Calculated properties

We ran DD-r²SCAN on a F interstitial paired with a Li atom occupying a Ga lattice site (F_i–Li_Ga) in GaN (μ_tot(q = -1) = 0 μB, μ_tot(q = -2) = 1 μB) and found that its configuration-coordinate difference ΔQ between the q = -1 and q = -2 equilibrium geometries is 6.03 amu^½ Å and its largest atomic displacement between the -1 and -2 charge states is 1.25 Å.